When MgCu3Au4 in I4/mmm, No. 139 is calculated with r2SCAN, the formation energy is -0.20 eV/atom.

When Sr2Cu2In in R-3m, No. 166 is calculated with r²SCAN+rVV10, the formation energy is -0.16 eV/atom.